Formula  Space group  System  Theory  Remark  Result
ordered Si0.5Ge0.5O2  No. 65  +3% strain applied along the [001] axis  PBE  -  longest distance from O to its first shell of neighbours 1.932 Å; mean transverse strain -0.977 %
WRuO4  No. 65  (010) biaxial strain, ε = -3%  PBE  -  longest distance from O to its first shell of neighbours 2.026 Å; strain normal to the (010) plane 1.162 %
Si2GeO6  No. 21  -  PBEsol  doubtful  longest distance from O to its first shell of neighbours 1.731 Å
ferroelectric orthorhombic HfO2  -  -1% strain applied along the [100] axis  PBE  -  longest distance from O to its first shell of neighbours 2.242 Å; mean transverse strain 0.233 %
SnSO4  No. 62  pressurized to 6 GPa  rVV10  -  longest distance from O to its first shell of neighbours 1.509 Å; change in volume -10.66 %
Nb3MoO8  No. 21  +0.75% strain applied along the [001] axis  PBEsol  -  longest distance from O to its first shell of neighbours 2.171 Å; mean transverse strain -0.269 %
In2SiGeO7  No. 8  -0.8% strain applied along the [001] axis  PBEsol  -  longest distance from O to its first shell of neighbours 1.759 Å; mean transverse strain 0.282 %
ZrSi3O8  No. 42  -  PBE  -  longest distance from O to its first shell of neighbours 1.633 Å
Zr2TiGeO8  No. 8  pressurized to 10 GPa  r2SCAN  -  longest distance from O to its first shell of neighbours 2.149 Å; change in volume -5.607 %
WO3  No. 61  -1% strain applied along the [001] axis  PBE  -  longest distance from O to its first shell of neighbours 2.010 Å
Sn2GeSiO8  No. 6  (001) biaxial strain, ε = -1.5%  PBEsol  -  longest distance from O to its first shell of neighbours 2.273 Å; strain normal to the (001) plane 1.742 %
In2GaAlO6  Cm  +1% biaxial strain in the (001) plane  PBE  -  longest distance from O to its first shell of neighbours 2.230 Å; strain normal to the (001) plane -0.552 %
Ta2O5  No. 65  (001) biaxial strain, ε = -1.5%  PBE  -  longest distance from O to its first shell of neighbours 2.191 Å; strain normal to the (001) plane 0.168 %
W2SO9  Cmmm  at 6 GPa  PBE  -  longest distance from O to its first shell of neighbours 1.907 Å; change in volume -3.160 %
Si2N2O  Cmc21  -3% biaxial strain in the (010) plane  PBEsol  -  longest distance from O to its first shell of neighbours 1.623 Å; strain normal to the (010) plane 1.256 %
AlNbO4  No. 65  -  PBE  -  longest distance from O to its first shell of neighbours 1.996 Å